Calculated properties

formula & case & theory & remark & free-surface segregation energy from a substitutional site in bulk Rh (negative if bound) (solute left where the cleavage finds it) [eV] \\
\hline
Ge impurity in the Σ5 (001) twist GB of fcc Rh & 1 solute atom per 0.72 nm² & r2SCAN & not checked against measurements & -0.99 \\